Computed values

r²SCAN+rVV10 predicts that monoclinic Cl4 Cs2 In1 Tl1 (P2/m, #10) has a heat of formation of -1.7 eV per atom.